Simulation summary

## LaRh2In2B (space group No. 123)
GGA-PBEsol results
ΔE_f: -0.5 eV per atom

## Rb2CdHgSb2 (space group P-6m2)
r²SCAN results
ΔE_f: -0.5 eV per atom

## MgPt2Al (space group I4/mmm)
optB88-vdW results
ΔE_f: -1.0 eV per atom

## CuHf3N4 (space group No. 221)
DFT-LDA results
ΔE_f: -1.7 eV per atom

## CuNCO (space group No. 11)
rev-vdW-DF2 results
ΔE_f: -0.4 eV per atom

## ZrInSn2 (space group P4/mmm)
LAK results
ΔE_f: 0.0 eV per atom

## Sr2TeBr2 (space group R-3m)
rev-vdW-DF2 results
ΔE_f: -2.1 eV per atom

## BaGeO (space group No. 166)
DFT-LDA results
ΔE_f: -1.7 eV per atom

## ScHf4 (space group No. 87)
r2SCAN+rVV10 results
ΔE_f: 0.1 eV per atom

## TaAgCu4 (space group F-43m)
GGA-PBEsol results
ΔE_f: 0.1 eV per atom

## Co2In2Ge (space group P-3m1)
SevenNet-0 (machine-learned potential) results
ΔE_f: -0.1 eV per atom

## Ta5Zn (space group No. 189)
r2SCAN+SOC results
ΔE_f: 0.2 eV per atom

## ScHfRhZn (space group No. 99)
r²SCAN results
ΔE_f: -0.6 eV per atom

## Mg2Cd2Zn2Te5Se (space group Pm)
r²SCAN results
ΔE_f: -0.8 eV per atom

## Cd3Zn2Se4Te (space group No. 8)
vdW-DF3-opt1 results
remark: doubtful: it includes the strain energy of another functional's geometry
ΔE_f: -0.5 eV per atom

## MgPbHg2S4 (space group No. 8)
DFT-LDA results
remark: doubtful: it includes the strain energy of another functional's geometry
ΔE_f: -0.6 eV per atom

## chalcopyrite BeSiAs2 (space group I-42d)
DFT-LDA results
ΔE_f: -0.2 eV per atom

## BaSr2CaSe4 (space group No. 65)
PET-OMat-S+D3(BJ) (machine-learned potential) results
ΔE_f: -2.1 eV per atom

## Ca2ZrMnO6 (space group No. 225)
MS-B86bl results
remark: not the ground state
ΔE_f: -2.7 eV per atom

## Sc3SbTe2 (space group No. 71)
GGA-PBEsol results
ΔE_f: -1.1 eV per atom

## Ta6GeSi2 (space group No. 189)
GGA-PBEsol results
ΔE_f: -0.4 eV per atom

## AgAlO2 (space group No. 122)
HSE results
ΔE_f: -2.0 eV per atom

## B7P2Bi3Sb2 (space group No. 160)
SCAN results
remark: doubtful: it includes the strain energy of another functional's geometry
ΔE_f: 0.5 eV per atom

## Zn5Se2S2Te (space group No. 44)
GGA-PBEsol results
ΔE_f: -0.7 eV per atom